Crystal; System; Functional; Remark; Dissociation energy at 0 K [eV]
gas-phase dissociation GeCl(OEt) → GeCl + OEt; -; r²SCAN-D4//ωB97X-D3(BJ); "not checked against measurements; a structure keeps a stray imaginary mode"; 3.75
gas-phase dissociation GeMe3(NCO) → GeMe3 + NCO; -; ωB97M-V//ωB97X-D3(BJ); not checked against measurements; 4.52
removal of NH₃ from gaseous Mo(CO)₂(NH₃) to leave Mo(CO)₂; -; PBE0-D3(BJ)//ωB97X-D3(BJ); "not checked against measurements; a ground state's spin is unsure"; 1.23
the gas-phase dissociation MgH(OMe) → Mg(OMe) + H; -; ωB97M-V//ωB97X-D3(BJ); not checked against measurements; 3.09
removal of PH₃ from gaseous GeH₂(PH₃) to leave GeH₂; -; PBE0-D3(BJ)//ωB97X-D3(BJ); not checked against measurements; 0.99
the gas-phase dissociation Ru(allyl)(CO)2 → Ru(allyl)(CO) + CO; -; B2GP-PLYP-D3(BJ)//ωB97X-D3(BJ); not checked against measurements; 2.16
gas-phase dissociation IrCp(CO)(CNMe) → IrCp(CNMe) + CO; CNMe: methyl isocyanide; ωB97M-V//ωB97X-D3(BJ); "not checked against measurements; far from the other functionals; a ground state's spin is unsure"; 2.82
gas-phase dissociation AlCpCl2 → AlCl2 + Cp; -; PBE0-D3(BJ)//ωB97X-D3(BJ); not checked against measurements; 3.36
unimolecular decomposition of OsO₂F(g) to OsO₂(g) and F(g); -; CCSD(T)//ωB97X-D3(BJ); "not checked against measurements; some of this molecule's thresholds have a large triples correction"; 4.97
unimolecular decomposition of InHCl(g) to InCl(g) and H(g); -; ωB97M-V//ωB97X-D3(BJ); not checked against measurements; 0.81
removal of CO from gaseous FeH(CO) to leave FeH; -; ωB97M-V//ωB97X-D3(BJ); "not checked against measurements; unsure, as CCSD(T) disagrees"; 1.12
gas-phase dissociation Te(vinyl)2 → Te(vinyl) + C2H3; -; ωB97M-V//ωB97X-D3(BJ); not checked against measurements; 2.57
gas-phase dissociation Rh(C4H6) → Rh + 1,3-C4H6; ligand: butadiene; r²SCAN-D4//ωB97X-D3(BJ); "not checked against measurements; a ground state's spin is unsure; an atom's spin-orbit lowering may be too small"; 2.24
removal of CF₃ from gaseous PH₂(CF₃) to leave PH₂; -; PBE0-D3(BJ)//ωB97X-D3(BJ); not checked against measurements; 2.92
gas-phase dissociation Sn(OH)(Me-amd) → Sn(OH) + Me-amd; Me-amd: N,N'-dimethylacetamidinato; B2GP-PLYP-D3(BJ)//ωB97X-D3(BJ); not checked against measurements; 3.66
removal of NH₃ from gaseous SnCl₂(NH₃) to leave SnCl₂; -; B2GP-PLYP-D3(BJ)//ωB97X-D3(BJ); not checked against measurements; 0.89
gas-phase dissociation n-C3F7I → CF3CF2CFI + F; parent molecule: heptafluoro-1-iodopropane; ωB97M-V//ωB97X-D3(BJ); not checked against measurements; 4.84
the gas-phase dissociation PPhCl2 → PPhCl + Cl; -; B2GP-PLYP-D3(BJ)//ωB97X-D3(BJ); not checked against measurements; 3.29
gas-phase dissociation InMe(PH3) → In(PH3) + CH3; -; ωB97M-V//ωB97X-D3(BJ); not checked against measurements; 2.33
unimolecular decomposition of SeCl₂(g) to SeCl(g) and Cl(g); -; B2GP-PLYP-D3(BJ)//ωB97X-D3(BJ); not checked against measurements; 2.39
the gas-phase dissociation HfHF → HfH + F; -; B2GP-PLYP-D3(BJ)//ωB97X-D3(BJ); not checked against measurements; 6.77
gas-phase dissociation SiBr(OMe) → Si(OMe) + Br; -; ωB97M-V//ωB97X-D3(BJ); not checked against measurements; 3.97
the gas-phase dissociation SnHEt2 → SnHEt + C2H5; -; CCSD(T)//ωB97X-D3(BJ); not checked against measurements; 1.55
the gas-phase dissociation 1,3-C4F6 → CF2CFCCF2 + F; parent molecule: hexafluoro-1,3-butadiene; B2GP-PLYP-D3(BJ)//ωB97X-D3(BJ); not checked against measurements; 4.58